Computed values

Al7BN8 in Cm, Co on Al's site, an ordered alloy, on the 4b site with 4 N neighbours at a mean 1.90 Å; r²SCAN; closest cobalt–nitrogen distance, charge state -1: 1.98 Å; off-center distance of the Co dopant, charge state -1: 0.05 Å; closest cobalt–nitrogen distance, charge state -2: 2.00 Å; off-center distance of the Co dopant, charge state -2: 0.32 Å